DFT results

the gas-phase dissociative ionization e⁻ + TiCpMe3 → TiCpMe2⁺ + CH3 + 2 e⁻
functional: B2GP-PLYP-D3(BJ)//ωB97X-D3(BJ)
remark: not checked against measurements
thermochemical threshold energy at 0 K: 8.97 eV

gas-phase ion-pair formation e⁻ + Nb(NtBu)(NEt2)3 → Nb(NEt2)3⁺ (rearranged) + NtBu⁻ + e⁻
functional: r2SCAN-D4//ωB97X-D3(BJ)
remark: not checked against measurements
thermochemical threshold energy at 0 K: 9.98 eV

gas-phase dissociative electron attachment e⁻ + InH(OtBu) → InH + OtBu⁻
functional: ωB97M-V//ωB97X-D3(BJ)
remark: not checked against measurements
thermochemical threshold energy at 0 K: 0.12 eV

gas-phase dissociative electron attachment e⁻ + PH2(OSiMe3) → PH2⁻ + OSiMe3
functional: ωB97M-V//ωB97X-D3(BJ)
remark: not checked against measurements
thermochemical threshold energy at 0 K: 2.76 eV

gas-phase ion-pair formation e⁻ + AlMeBr2 → AlMeBr⁺ + Br⁻ + e⁻
functional: r2SCAN-D4//ωB97X-D3(BJ)
remark: not checked against measurements
thermochemical threshold energy at 0 K: 7.96 eV

gas-phase dissociative ionization e⁻ + 4-ClC6H4NH2 → C6H4Cl⁺ (SMILES Clc1cc[c]cc1) + NH2 + 2 e⁻, parent molecule: 4-chloroaniline
functional: ωB97M-V//ωB97X-D3(BJ)
thermochemical threshold energy at 0 K: 12.87 eV

gas-phase dissociative electron attachment e⁻ + Hf(OMe)4(NHMe2) → Hf(OMe)4⁻ + HNMe2
functional: PBE0-D3(BJ)//ωB97X-D3(BJ)
remark: not checked against measurements
thermochemical threshold energy at 0 K: 1.41 eV

the gas-phase ion-pair formation e⁻ + AsH2(iPr) → AsH(iPr)⁺ (rearranged) + H⁻ + e⁻
functional: B2GP-PLYP-D3(BJ)//ωB97X-D3(BJ)
remark: not checked against measurements
thermochemical threshold energy at 0 K: 10.28 eV